Task: estimate the r2SCAN+rVV10 result for the reaction Ge-Se + NH3 → Ge-NH2 + H-Se of one molecule with one Ge-Se bond in amorphous GeSe (at one 2.5 Å bond picked for a low transition state, with the attacked Ge bonded to 2 Se, and the leaving Se to 2 Ge at an angle of 93° to the bond) (remark: a learned potential made the glass; the attacked bond doesn't fully break).
Answer: zero-point vibrational energy (ZPVE) correction to the saddle-point energy relative to the free molecule and the gas-free glass -0.07 eV and ΔE_ZPE for the reaction (starting from the free gas and the empty glass) -0.03 eV

Q: What does HSE06 ΔSCF on r2SCAN+rVV10 geometries give for a B atom (bonded to 3 C, and to O of the surface) of intact adsorbed BMe3 on Si(100)-(2×1) with every dimer capped by one OH and one H, the OH groups aligned on one side of the row (0.85 nm⁻² coverage) (remark: not checked against measurements; the surface is metastable, as it has a lower form)?
A: The core-level B 1s binding-energy shift (relative to B bonded to 3 C in gaseous BMe3) is -2.46 eV.

Task: estimate the transition-state theory on PBEsol with r2SCAN+rVV10's prefactor result for Os/W(100) (single adatom) (remark: the same calculation in r2SCAN+rVV10 missed its lab check on barriers).
Answer: jump rate per path in the next-easiest direction after the easiest at 25 °C 1.6e-24 s⁻¹, jump rate per path in the next-easiest direction after the easiest at 100 °C 2.9e-17 s⁻¹, jump rate per path in the next-easiest direction after the easiest at 250 °C 5.3e-09 s⁻¹ and jump rate per path in the next-easiest direction after the easiest at 400 °C 0.00021 s⁻¹

Task: estimate the RPBE on r2SCAN geometries result for Pt incorporated on the W sublattice in WN (tungsten mononitride) in #221 (rich limits from the elemental reference phases or the onset of spontaneous vacancy formation, neglecting secondary compound phases) (remark: not checked against measurements).
Answer: dissolution energy of Pt from bulk Pt (W-rich) 3.14 eV and dissolution energy of Pt from bulk Pt (N-rich) 2.67 eV

Q: What does HSE06 give for the Sr–vacancy complex (Sr_La–V_O) in hexagonal lanthanum sesquioxide (charge 0, spin 1/2, on the O site with 6 La at a mean 2.73 Å, about Cs symmetry, nucleus: O with 4 La at 2.30 to 2.45 Å, 2.3 Å from the atom with the most spin)?
A: The atomic p spin population ρp (PAW sphere) is 0.003 electrons.

Task: estimate the HSE06 (partly with r2SCAN force constants) + T-matrix and Boltzmann transport result for interstitial As in 4H-carborundum (4H polytype, +5 charge state, defect concentration 1×10²⁰ cm⁻³, free-carrier scattering neglected, directionally averaged) (remark: the same calculation in r2SCAN missed its lab check on dopants that give free carriers; the defect's scattering is probably a little low; from a small supercell, whose images affect the defect strongly).
Answer: κ_lat at 300 K with defect-induced IFC changes alone (defect mass set to zero) 256 W/m-K

Q: What does DD-r2SCAN give for Al incorporated on the Si sublattice in zircon-type ZrSiO4 (net magnetization 2 μB (q = +1), 1 μB (q = 0)) (remark: the same atoms are lower as another defect; such values missed their lab check)?
A: The effective phonon energy at charge +1, +1/0 configuration coordinate is 36 meV, the ΔE_rel at q = 0, initial geometry q = +1 is 1.29 eV, the HR factor, q = 0, starting at the q = +1 geometry is 27 and the effective phonon energy at charge 0, +1/0 configuration coordinate is 41 meV.

Task: estimate the r2SCAN+rVV10 on rev-vdW-DF2 geometries result for an ordered monolayer of the phosphonic acid C10H6F17O3P (R-PO(OH)2 → RPO3H* + ½ H2, R = 1H,1H,2H,2H-perfluorodecyl) on bare Ir(111) (2.62 molecules per nm², 1 per cell) (remark: not checked against measurements).
Answer: bare-substrate work function 5.65 eV

Task: estimate the r2SCAN with semicore states result for an O atom (bonded to 3 In and 1 Ga at 1.97 to 2.23 Å) in In-Ga-O in the amorphous phase (In:Ga at. ratio 2:1) (defect-free, melt-quenched sample 8) (remark: such values missed their lab check; a learned potential made the glass).
Answer: ¹⁷O quadrupole coupling constant (C_Q) 1.61 MHz

Task: estimate the r2SCAN+rVV10 result for an adsorbed Ag monomer on two Ag monolayers grown pseudomorphically on Ru(0001) (remark: this method missed its lab check on metal adatoms; the adatom is metastable, as it's lower once it enters or rearranges the surface; the added element's arrangement is assumed).
Answer: adsorption energy relative to the free atom (negative = bound) -2.427 eV

Q: What does r2SCAN on r2SCAN+rVV10 geometries give for one CO molecule in TiSi2O6 with an amorphous structure (at one cell's bottleneck, in a ring of 3 Ti, 3 Si and 6 O atoms, centred 2.06 Å from the nearest atom of the undisturbed glass, closest contact C to O 2.52 Å) (remark: not checked against measurements; a learned potential made the glass)?
A: The percolation barrier for permeation through the glass, measured from the free gas is 1.26 eV and the diffusion activation energy ED (maximum along the most favourable pathway through the glass, measured from the most stable site) is 1.34 eV.

Task: estimate the r2SCAN+rVV10 result for the band of the Hf-O stretch of O bonded to three Hf and Si (one mode per cell) at the reacting site after the step O-H* + SiCl4 → O-SiCl3* + HCl on hydroxylated monoclinic HfO2(-111), with 2.3 terminal OH and 2.3 bridging OH per nm² (1.3 nm² cell) (remark: such values missed their lab check in r2SCAN+rVV10; the product may have lower forms; less sure, as it couples to atoms that were held).
Answer: ω_harm 460 cm-1 and ν̃_harm with H replaced by ²H 458 cm-1